With RPA+rSE@PBEsol//r2SCAN+rVV10, we obtain for pyridine adsorbed on hydroxylated monoclinic HfO2(001), with 7.6 bridging OH per nm² (coverage 0.95 per nm², intact) (remark: not checked against measurements) an Ead (negative values indicate attraction to the surface) of -1.13 eV.